Calculated properties

* Fe4AsPCl2 [P4mm], biaxially strained by +2% in the (001) plane: PBE+D3(BJ) DOS near EF (about ±0.4 eV) 0.681 states/eV per atom, spin polarization ratio near the Fermi energy -11.85 %, maximum local spin moment 2.325 μ_B, mean biaxial stress (tension positive) 2.927 GPa
* CoAuSe4 [P21/c], biaxially strained by +2% in the (001) plane: PBE DOS near EF (about ±0.4 eV) 0.543 states/eV per atom, E_strain 5.869 meV per atom, mean biaxial stress (tension positive) 2.362 GPa
* HfW3Mo2N6 [P-3m1], external pressure of 8 GPa: PBEsol DOS near EF (about ±0.4 eV) 0.382 states/eV per atom
* La2Ag3Cu3Al4 [Amm2], uniaxial strain ∥ [010]: +1.6%: LAK DOS near EF (about ±0.4 eV) 0.413 states/eV per atom
* RbOs2O6 [Fd-3m], uniaxial strain ∥ [001]: +1.5%: PBEsol DOS near EF (about ±0.4 eV) 0.620 states/eV per atom, E_strain 1.657 meV per atom, uniaxial stress (tension positive) 2.635 GPa
* WMo2N3 [C2/m], C2/m-ordered, unlike-pair fraction 50%: PBEsol DOS near EF (about ±0.4 eV) 0.451 states/eV per atom, configurational energy relative to the ordered C2/m structure containing 33% unlike pairs -1.060 meV per atom
* TiTaNb2Co8 [R3m]: LDA DOS near EF (about ±0.4 eV) 1.451 states/eV per atom
* Ga2YB3As6 [P3m1], at the lattice parameters of Ga2InB3As6: LDA DOS near EF (about ±0.4 eV) 0.485 states/eV per atom
* Mo6PbS8 [R-3], biaxially strained by +2.4% in the (0001) plane: GFN1-xTB (tight binding) DOS near EF (about ±0.4 eV) 0.643 states/eV per atom, E_strain 10.30 meV per atom, mean biaxial stress (tension positive) 3.129 GPa
* SrYCoO4 [I4mm]: vdW-DF-cx DOS near EF (about ±0.4 eV) 0.228 states/eV per atom
* Cd2SbBr [P3m1]: PBE+D3(BJ) DOS near EF (about ±0.4 eV) 0.234 states/eV per atom
* ZrTiMo2Si8 [Pm]: r2SCAN DOS near EF (about ±0.4 eV) 0.376 states/eV per atom
* TaW3S8 [Pmm2]: PBE+D3(BJ) (remark: doubtful) DOS near EF (about ±0.4 eV) 0.220 states/eV per atom
* B2NP [P3m1], external pressure of 4 GPa: GFN1-xTB (tight binding) DOS near EF (about ±0.4 eV) 0.197 states/eV per atom
* MgTi2O4 [Fd-3m]: GFN1-xTB (tight binding) DOS near EF (about ±0.4 eV) 0.943 states/eV per atom
* RuIr3O8 [C2/m]: r2SCAN DOS near EF (about ±0.4 eV) 0.457 states/eV per atom